Computed values

Within PBEsol at r2SCAN's lattice, Si on C's site next to Si on C's site in 4H-SiC [P63mc] (4H polytype, charge +1, Cs symmetry) is found to have a mean Si–Si distance (defect Si to 4 neighbours) of 2.188 Å.